Formula; Symmetry; Case; Method; Remark; EA [eV]
barium bismuth oxide BaBi2O4; C2/m, monoclinic; freestanding sheet, 2-layer slab; HSE06+D3(BJ); -; 1.49
Rb2PdSSe; Imm2, orthorhombic; (100) facet, slab thickness = 7.4 Å; mBEEF; -; 2.22
Ge8S3Se3Te2; Cm; sheet, 2 layers; r2SCAN+SOC; doubtful; 3.54
magnesium arsenide MgAs2; -; (001)-cut slab, ~8 Å thick, outermost As replaced by P; HSE06; -; 3.35
CrPS3Te; C2/m, monoclinic; freestanding sheet, 2-layer slab; r2SCAN+rVV10; -; 5.09
SnSi6C; Cm, monoclinic; (010) facet, slab thickness = 7.3 Å; r²SCAN; -; 4.58
indium bromide InBr2; Pnna, orthorhombic; (001) facet, slab thickness = 15.5 Å; r²SCAN; -; 3.94
PbGe2Br6; -; neutral Pb_Ge in a sheet, 27 atoms/cell; HSE06; -; 3.85
MnSe2O5; C2/c, monoclinic; (001) facet, slab thickness = 12.7 Å; PBEsol; -; 3.38
HfSn4S9Se; Cm, monoclinic; freestanding sheet, layer number N = 1; LDA; -; 5.79
cesium indium chromium iodide Cs2InCrI6; Fm-3m, cubic; (110) facet, slab thickness = 12.5 Å; HSE06; not the ground state; 4.97
magnesium manganese fluoride MgMnF4; C2/c, monoclinic; (010) facet, slab thickness = 10.8 Å; HISS; -; 2.20
SnPS3; R-3, rhombohedral; freestanding sheet, layer number N = 1; rev-vdW-DF2; -; 4.27
TiWO5; Cm; (010) surface, 5.7 Å film; PBEsol; -; 5.41
La2NSeF; C2/m, monoclinic; (110) facet, slab thickness = 15.1 Å; PBEsol; -; 2.30
Cs2GeCl5Br; I4mm, tetragonal; (100) facet, slab thickness = 7.3 Å; LDA; -; 4.68
hafnium titanium selenide Hf2TiSe6; -; neutral Hf_Ti in a sheet, 36 atoms/cell; rMS-RPBEl; -; 4.98
SrI2; Pbca; (010) surface, 22.7 Å film; r2SCAN+D3(BJ)-ATM; -; 2.50
Sc2S2Te; Immm, orthorhombic; (010) facet, slab thickness = 12.6 Å; rev-vdW-DF2; -; 4.46
BiSbSeTe2; Cm, monoclinic; freestanding sheet, 2-layer slab; r2SCAN+rVV10; doubtful; 5.11
Ga3TeSeS; Cm, monoclinic; freestanding sheet, layer number N = 1; r²SCAN; doubtful; 3.57
Ga3Al2PSb4; R3m, rhombohedral; (11-20) facet, slab thickness = 8.5 Å; PBEsol; -; 4.12
K4H3F; I4/mmm, tetragonal; (100) facet, slab thickness = 13.7 Å; r²SCAN; -; 0.37
strontium oxide SrO3; Aea2, orthorhombic; (010) facet, slab thickness = 12.9 Å; EV93; -; 1.49
SiAsS; -; freestanding sheet; r²SCAN; -; 3.77
strontium hafnium telluride Sr2HfTe4; Pbam, orthorhombic; (010) facet, slab thickness = 13.1 Å; LDA; -; 3.85
mercury zinc sulfide HgZn2S3; P3m1, trigonal; (11-20) facet, slab thickness = 9.7 Å; LDA; -; 4.14
CdSnAsSb; Cc; (010) surface, 17.9 Å film; PBEsol+D3(BJ); -; 4.44
magnesium iodide MgI2; P3m1, trigonal; freestanding sheet, 4-layer slab; optB86b-vdW; -; 2.96
barium silver bismuth sulfide BaAgBiS3; P21/m, monoclinic; (001) facet, slab thickness = 8.8 Å; HSE06; -; 3.32
Mo2Se3Te; C2/m; sheet, 1 layer; OFR2; doubtful; 3.96
YSiO; R-3m; (11-20) surface, 7.5 Å film; rev-vdW-DF2; -; 3.73